First-principles data

amorphous In-Zn oxide (In:Zn = 1:3), O atom (bonded to 2 In and 2 Zn at 1.93 to 2.44 Å), defect-free, quenched sample 6 by DFT (r2SCAN) (remark: such values missed their lab check; a learned potential made the glass) → NQCC C_Q for ¹⁷O 3.58 MHz, quadrupolar asymmetry parameter ηQ 0.59
bixbyite diindium trioxide, N_O–V_In center, charge +1, spin 1/2, on the In site with 6 O at a mean 2.19 Å, about C1 symmetry, nucleus: In with 6 O at 2.15 to 2.33 Å, 3.49 Å from the atom with the most spin by hybrid DFT (HSE06) (remark: this charge is never the stable one; the isotropic part lacks core polarization) → A_iso(¹¹⁵In) 18.7 MHz, anisotropic ¹¹⁵In hyperfine interaction constant b (A∥ = a + 2b) 1.90 MHz
rutile germanium(IV) oxide, Rh_Ge, charge 0, spin 1/2, about D2h symmetry, nucleus: Ge with 6 O at 1.86 to 1.92 Å, 2.9 Å from the atom with the most spin, mean of 2 alike by DD-PBE0 on HSE06 geometries → germanium-73 quadrupole coupling constant (QCC) -22.2 MHz, Voronoi spin population of the atom -0.001 electrons
amorphous In-Ga-Zn-O (In:Ga:Zn = 1:2:1), O atom (bonded to 3 Ga; 3.27 Å from the defect) at an O vacancy (charge +2; the missing O was bonded to 2 In, 1 Ga and 1 Zn; nearest metals Ga at 2.1 Å, In at 2.3 Å, Zn at 2.6 Å, In at 3.1 Å and Zn at 3.3 Å) by HSE06 on r²SCAN geometries (remark: such values missed their lab check; a learned potential made the glass) → NQCC C_Q for ¹⁷O 5.04 MHz
monoclinic hafnium(IV) oxide [No. 14], Sn_Hf–W_Hf center, charge +1, spin 1/2, about C1 symmetry, nucleus: W with 7 O at 1.93 to 2.21 Å, part of the defect and with the most spin by hybrid DFT (HSE06) (remark: transition-metal guests' couplings missed their lab check; much of the isotropic part may be the PAW potential's error; the PAW potential made test molecules' isotropic parts too large; the orbital term is left out, and may be large; the isotropic part lacks core polarization; in a test radical the isotropic part was over 25% off the all-electron value) → principal ¹⁸³W hyperfine coupling constant (smallest in magnitude) -102 MHz, principal ¹⁸³W hyperfine coupling constant (second largest in magnitude) -206 MHz, ¹⁸³W principal hyperfine coupling constant of largest magnitude -225 MHz
the reaction Al(N(CH3)2)(CH3)2* → Al(N(CH3)2)(CH3)* + CH3* on Al-terminated D023-ZrAl3(110) by RPBE//rev-vdW-DF2 (remark: this method puts whole depositions too far uphill) → reaction energy with each species adsorbed separately -0.26 eV
N diffusion along the Σ19 (116)[1-10] symmetric tilt grain boundary in bcc Mo by DFT (r2SCAN) (remark: this method missed its lab check) → diffusion barrier of interstitial N along [1-10] 0.79 eV, diffusion barrier of interstitial N along [33-1] 2.50 eV
the reaction CH3NC(CH2)NCH3* → CH3NC(CH2)NCH2* + H* on Al/Cu-terminated θ-CuAl2(101) by harmonic transition-state theory on rev-vdW-DF2 (remark: this method missed its lab check on barriers) → log10 of the forward rate constant in s⁻¹ at 200 °C 2.7, log10 of the forward rate constant in s⁻¹ at 300 °C 4.5, log10 of the forward rate constant in s⁻¹ at 400 °C 5.8, log10 of the reverse rate coefficient in s⁻¹ per surface site at 300 °C, for unit coverages of the reacting species 5.2
O interstitial near the amorphous La2O3/amorphous SiO2 interface, z = 3.2 Å into a-La2O3 (z = 0 at interface 1), bonding neighbors: q = +2, 4 La + 1 O, and q = -2, 4 La by TASK (remark: one site in one model; a metastable level in HSE06; includes a wider rearrangement of the stack; the defect moves or rebonds away from this site; not converged with the cell's size; the same calculation in HSE06 missed its lab check) → (+2/+1) charge transition level above the VBM of amorphous La2O3 1.25 eV, (+1/0) charge transition level above the VBM of amorphous La2O3 0.79 eV
amorphous In-Ga oxide (In:Ga = 2:1), O atom (bonded to 4 In; 2.38 Å from the defect) at an O vacancy (charge +2; the missing O was bonded to 4 In; nearest metals In at 2.2 Å, In at 2.3 Å, In at 2.3 Å, In at 2.5 Å and In at 3.6 Å) by DFT (r2SCAN) (remark: such values missed their lab check; a learned potential made the glass) → NQCC C_Q for ¹⁷O -1.86 MHz, quadrupolar asymmetry parameter ηQ 0.28
m-zirconium(IV) oxide, Ga_Zr, total spin moment of 2 μB in the +1 charge state and 1 μB in the 0 charge state, with a metastable structure in the +1 charge state by DD-r²SCAN (remark: the same atoms are lower as another defect; the host also self-traps holes; such values missed their lab check) → E_opt (vertical), hole photoionization to the valence band from charge +1 2.14 eV
4H-SiC [P63mc], S on C's site next to Ti on Si's site, 4H polytype, charge 0, spin 1, on the quasi-cubic site of C and the quasi-cubic site of Si, about C3v symmetry, nucleus: Si with 4 C at 1.81 to 1.91 Å, 3.17 Å from the atom with the most spin, mean of 6 alike by hybrid DFT (HSE06) → Voronoi spin population of the atom 0.015 electrons, site-projected net spin of s character (PAW sphere) 0.001 electrons, p contribution to the site's PAW-sphere spin magnetisation 0.002 electrons, integrated d spin density inside the atomic PAW sphere 0.002 electrons
amorphous indium-zinc oxide (5:1 In:Zn), O atom (bonded to 4 In at 2.10 to 2.46 Å), no defects, quench #6 by HSE06 on r²SCAN geometries (remark: such values missed their lab check; a learned potential made the glass) → NQCC C_Q for ¹⁷O 4.22 MHz
H2(ads) → 2 H(ads) on Cp-covered Ir(211) (2.2 Cp nm⁻²), 1.82 nm² of surface per periodic cell by optB88-vdW//rev-vdW-DF2 (remark: the same calculation in rev-vdW-DF2 missed its lab check on clean surfaces' barriers; the saddle is mainly another motion than the bond's breaking; the clean surface's value is doubtful; the clean surface's cell may differ in width) → TS energy shift, covered minus clean surface, gas-referenced -0.09 eV
an O vacancy with added H near the interface of monoclinic HfO2(001) on amorphous SiO2, 2.0 Å into the amorphous SiO2 from interface 1 by hybrid DFT (HSE06) (remark: one site in one model) → spin-only total magnetic moment of the supercell, charge state +1 0.00 μ_B, nearest-neighbor distance of the H atom, to Si, charge state +1 1.462 Å, IAO partial charge on H (charge state +1) -0.20 e
slab model of the orthorhombic Pca21 Hf0.5Zr0.5O2 (001) surface (free-standing, 6 cation layers), polar axis: c, ordering: alternate Hf/Zr planes, positive-face adsorbate: F⁻, negative-face adsorbate: H⁺, coverage: 1 of each per 26 Å² cell by HSE06 on r²SCAN+rVV10 geometries (remark: not checked against measurements; rough, as the bare film leaves this phase) → E_ads per charge pair put on the faces of the bare film by taking up HF (negative if favourable) -0.635 eV
S monomer on W(100) by RPBE (remark: the same calculation in r2SCAN+rVV10 missed its lab check on barriers) → lowest-barrier direction's hop activation energy 0.549 eV, surface migration energy by the hopping mechanism, second easiest direction 0.638 eV
(10-10) surface of GaN with one NH2 group bonded to each outermost gallium and one hydrogen atom to each outermost nitrogen, band of the antisymmetric N-H stretch of weakly hydrogen-bonded NH2 bonded to Ga (4 modes per cell) at the reacting site before the step N-H* + HfCl4 → N-HfCl3* + HCl, cell covering 1.0 square nanometres by r²SCAN+rVV10 → mean bond distance of the stretching bonds 1.017 Å, bond-parallel Cartesian force constant k∥ between the two bonded atoms 40.3 eV/Å²
clean Ta(110), etch step CF4(g) → CF (on 3 Ta) + 3 F (each on 3 Ta) (CF4 breaking its C-F bond), simulation cell with a 1.23 nm² cross-section parallel to the surface by transition-state theory on r²SCAN+rVV10 (remark: not checked against measurements) → log10 of the pseudo-first-order rate constant in s⁻¹ per free site, from the gas at 1 Torr and 25 °C -9.2, log10 of the pseudo-first-order rate constant in s⁻¹ per free site, from the gas at 1 Torr and 250 °C -3.8, log10 of the pseudo-first-order rate constant in s⁻¹ per free site, from the gas at 1 Torr and 600 °C -0.6, log10 k (k in s⁻¹) at 25 °C, starting from the adsorbed state -1.6, log10 k (k in s⁻¹) at 250 °C, starting from the adsorbed state 4.6
wurtzite AlN [P63mc], Y on Al's site next to Zr on Al's site, in its lowest form at each charge by DFT (r2SCAN) (remark: not checked against measurements) → relaxation volume ΔV_rel of the -1 charge state, Fermi energy at the valence band edge 23.2 Å^3, relaxation volume at charge -1, Fermi level at the bottom of the conduction band 16.5 Å^3, strain derivative of the defect formation energy, dE_f/dε, for biaxial tension in the (001) plane, q = -1, EF at the VBM -746 meV/%, strain sensitivity of the defect formation energy under [100] uniaxial tensile stress, signed minimum over orientations (q = -1, Fermi level at VBM) -277 meV/%, strain coefficient of the formation energy (tension positive) for uniaxial loading along [100] with free lateral relaxation, most positive over orientations, charge -1, Fermi level at EV -260 meV/%
amorphous In-Ga-Zn-O (In:Ga:Zn = 1:4:1), O atom (bonded to 2 Ga and 1 Zn; 2.50 Å from the defect) at interstitial H (charge +1; as a hydroxyl; nearest metals Ga at 2.3 Å, In at 2.8 Å, Ga at 3.0 Å, Zn at 3.1 Å and Ga at 3.2 Å) by HSE06 on r²SCAN geometries (remark: such values missed their lab check; a learned potential made the glass; includes a lasting rearrangement of the glass) → NQCC C_Q for ¹⁷O 6.14 MHz
the aqueous cleavage of the Ge-O bond of Ge(OH)3-OGe(OH)3 (a cluster model of GeO2) by OH⁻, 6 further explicit waters, etchant at 1 mol/L, associative path by ωB97M-V/SMD//B3LYP-D4 (remark: this method missed its lab check) → gas-phase ΔEel part of the activation Gibbs energy at 25 °C 52.4 kJ mol⁻¹, solvation contribution to the Gibbs free energy of activation (implicit solvent, 25 °C) -16.6 kJ mol⁻¹, ZPE contribution to ΔG‡ at 25 °C -7.7 kJ mol⁻¹, thermal enthalpy correction to ΔG‡ (excluding ZPE) at 25 °C 1.9 kJ mol⁻¹, -TΔS term in the Gibbs free energy barrier at 25 °C -6.7 kJ mol⁻¹
hydroxylated α-Al2O3(0001), with 15.3 bridging OH per nm², Br atom (bonded to Ga; accepting 2 H bonds from O; one of 3 alike) of intact adsorbed GaBr3, coverage 0.73 per nm² by r²SCAN ΔSCF on r²SCAN+rVV10 geometries (remark: its lab check passed, but had no case like this) → Br 3d5/2 core-level binding energy (CLBE, from the surface's pre-adsorption vacuum level, aligned to one measured peak) 73.92 eV
(100) surface of Si0.5Ge0.5 in the 2×1 reconstruction with one Cl at each end of every dimer, etch step (*Ge)2(*SiCl)GeCl + Cl(g) → (*Ge)(*SiCl)GeCl2 + *Ge• (Cl• breaking the Ge-Ge back bond), at a site with one Ge that starts bonded to Cl at 2.16, Ge at 2.44, Ge at 2.45 and Si at 2.47 Å, whose 2.44 Å bond breaks, 1.22 nm² cell by r²SCAN+rVV10 (remark: its k-points omit Γ, so the gap may be too wide; one random arrangement of the alloy) → slab valence band maximum (VBM) including surface states, relative to vacuum, before reaction -6.30 eV, position of the slab's lowest empty level prior to reaction, with the vacuum level set to zero -4.82 eV